Simulation summary

amorphous indium-zinc oxide (1:5 In:Zn), Zn atom (bonded to 4 O; 3.51 Å from the defect) at an O vacancy (charge +2; the missing O was bonded to 1 In and 3 Zn; nearest metals Zn at 2.0 Å, Zn at 2.2 Å, Zn at 2.5 Å, In at 2.6 Å and In at 3.3 Å)
functional: r2SCAN
remark: such values missed their lab check; a learned potential made the glass
⁶⁷Zn NQCC (C_Q): 35.8 MHz
quadrupolar asymmetry: 0.50

cubic lanthana, Ta at an interstitial site (Ta_i)
functional: DD-RSH-CAM
remark: a lower state may be missing; spin-orbit coupling matters here, and is left out; less sure for a partly filled d or f shell; r2SCAN misplaces the host's 4f levels; an unsure finite-size correction; a charge may not be stable; the host's gap may be too wide; this method missed its lab check
trap level E_t − E_v (5+/4+): 4.23 eV
trap depth E_c − E_t (5+/4+): 1.98 eV

amorphous indium-gallium oxide (1:5 In:Ga), O atom (bonded to 3 In and 1 Ga at 2.01 to 2.27 Å), sample 8, generated by quenching, no defect introduced
functional: LAK on r2SCAN geometries
remark: such values missed their lab check; a learned potential made the glass
NQCC C_Q for ¹⁷O: 2.74 MHz

adsorbate-free Mo(110), band of the C-O stretch of O bonded to C and two Mo (the higher in wavenumber of 2 such; one mode per cell) at the reacting site after the step CoCp(CO)2 → Co(C5H5)(CO)* + CO*, cell area 1.1 nm²
functional: r2SCAN+rVV10
remark: the product may have lower forms
mean bond length ⟨r⟩ of the stretching bonds: 1.271 angstrom
axial component of the bond's Cartesian interatomic force constant: 42.1 eV/Å²

an O vacancy near the interface of SiO2 on the polar faces of Al0.25Ga0.75N, 3.0 Å into the amorphous SiO2 from interface 1, the metal face, (0001), of Al0.25Ga0.75N against SiO2, total charge 0, reaction: Si-Si + H2O → Si-OH + H-Si
functional: r2SCAN+rVV10
remark: one path at one site in one model; may include a change elsewhere in the stack; not checked against measurements
formation energy of the initial state from the neutral site and gas-phase H2O: -1.68 eV
E_TS relative to neutral site + H2O(g): 1.71 eV
relative energy of the final state (zero: separated neutral site and H2O gas molecule): -1.06 eV

Ta(NtBu)(NEt2)3 adsorbed on bare AlN(10-10), adsorbed as the whole molecule, 0.59 per square nanometre
functional: RPBE-D3//r2SCAN+rVV10
remark: not checked against measurements; partly dissociated, with a bond stretched by over 18%
adsorption energy, defined as E(adsorbate/surface) − E(surface) − E(free adsorbate): -4.33 eV

Zn2SnO4 (P4122) doped with 1.5×10^21 cm^-3 Sb on Zn sites (6.25% substitution), periodically repeated neutral dopants, site with 4 O neighbors and point symmetry 2, r2SCAN lattice constants of the pristine host, no SOC
functional: r2SCAN
remark: the same calculation in HSE06 missed its lab check
Drude effective mass in the c direction of the dopant-free host with the same number of electrons in rigid bands: 0.465 mₑ
optical mass tensor component normal to c for undoped host bands rigidly filled to the same electron density: 0.474 mₑ

alpha-aluminum oxide [R-3c, no. 167], F at the O position complexed with Ga at the Al position (F_O–Ga_Al), charge 0, spin 1/2, about C1 symmetry, nucleus: O with 3 Al at 1.85 to 1.98 Å and 1 Ga at 2.02 Å, 2.02 Å from the atom with the most spin
functional: r2SCAN on HSE06 geometries
remark: this charge is never the stable one; in a test radical the isotropic part was over 25% off the all-electron value
¹⁷O isotropic hyperfine coupling constant: -13.8 MHz
¹⁷O dipolar hyperfine coupling T (A∥ = a_iso + 2T): -2.36 MHz

amorphous TiO2 network, reaction Ti-O + HBr → Ti-Br + H-O of one molecule with one Ti-O bond, product state at one 1.92 Å bond chosen for a low-energy transition state, attacked Ti bonded to 5 O, leaving O bonded to 3 Ti at 101° and 131° to that bond
functional: r2SCAN+rVV10
remark: a learned potential made the glass; other bonds change too; the molecule falls apart with no barrier; the attacked bond doesn't fully break
Bader charge on the attacked Ti atom: 2.24 e
AIM charge on the departing oxygen atom: -1.32 e
Bader charge of the bromine from the molecule: -0.59 e
Bader charge q(H) of the transferred atom: 0.62 e

C [Fd-3m], W on C's site, net spin 1 μB at charge -1 and 0 μB at charge -2, in a metastable form at charge -1
functional: HISS
remark: such values missed their lab check
vertical transition energy for radiative electron capture, initial charge state -1: 1.99 eV
vertical absorption energy for exciting an electron from the defect at charge -2 to the conduction band: 2.82 eV
vertical photoluminescence energy for hole capture at charge -2: 3.20 eV
vertical optical ionization energy, hole to the valence band, initial charge state -1: 4.03 eV

parallel bilayer of MgI2 in AbC CaB stacking, sites labeled bottom to top, uppercase for anions and lowercase for cations
functional: HSE06-D3(BJ) on r2SCAN+rVV10 geometries
remark: not checked against measurements; sensitive to the layer spacing, which this method didn't relax
relative stacking energy (AbC AbC taken as zero): 96.41 meV per unit cell

initially bare Cu(111), then modified (added Br: 4.6 per nm²), recoil ejection of CuBr from the surface, kick along the outward normal to the group CuBr as a whole with ligands that it shared with its neighbours, which has 9 Cu-Cu and 2 Br-Cu bonds to the surface and whose Cu lies 2.02 Å below the highest atom, 0.66 nm² cell at 0 K
functional: r2SCAN molecular dynamics
remark: not checked against measurements
estimated residual outward kinetic energy of CuBr after escape, for a recoil energy of 5.127 eV: 0.03 eV
estimated residual outward kinetic energy of CuBr after escape, for a recoil energy of 7.073 eV: 2.14 eV

α-cristobalite SiO2(101) with 4.9 single silanols per nm², reaction O-Al(iBu)2* + NH3 → O-Al(iBu)(NH2)* + isobutane (co-reactant's ligand exchange; following O-H* + Al(iBu)3 → O-Al(iBu)2* + isobutane; the grafted Al is bonded to one O and one OH of the surface), 1.63 nm² cell
functional: HSE06-D3(BJ)//r2SCAN+rVV10 with a ωB97M-V cluster correction
remark: not checked against measurements
E_rxn (non-interacting reactants to non-interacting products): -0.45 eV
E(adsorbed products before desorption) − E(separated reactants): -0.74 eV
ΔE_des (gaseous product): 0.29 eV

amorphous Ga2O3, Ga atom (bonded to 4 O; to 5 O without the defect; 1.98 Å from the defect) at an O vacancy (charge +2; the missing O was bonded to 4 Ga; nearest metals Ga at 2.0 Å, Ga at 2.1 Å, Ga at 2.5 Å, Ga at 2.7 Å and Ga at 3.1 Å)
functional: r2SCAN
remark: not checked against measurements; a learned potential made the glass; without the cell's charged background, about 0.2 eV higher per unit of positive charge; with the core hole its sign may differ
initial-state Ga 1s core-level binding energy shift relative to the Ga average in the defect-free film: 0.26 eV
Ga 1s binding energy shift in the initial-state approximation, relative to the same atom without the defect: 0.19 eV

zinc-blende gallium phosphide, Cr at the Ga position (Cr_Ga), q = -2, S = 5/2, approximately T_d symmetry
functional: DD-PBE0 on HSE06 geometries
spin population summed over all Cr atoms: 4.11 electrons
spin population summed over all Ga atoms: 0.43 electrons
spin population summed over all P atoms: 0.46 electrons

Ru(0001)/double-layer graphene coincidence interface containing Ti, a single solute atom per 0.82 nm², 13:16 in-plane cell ratio, misoriented by 13.9°, graphene strained -1%/-1%
functional: r2SCAN+rVV10
remark: the same calculation in r2SCAN missed its lab check; an idealized interface, with no sites tried inside the graphene
Rice-Wang strengthening energy per solute atom (positive = strengthening, negative = embrittling), solute remaining on the Ru surface: 0.47 eV
change in the Griffith work of interfacial separation due to the solute (solute on the Ru fracture surface): 0.09 J/m²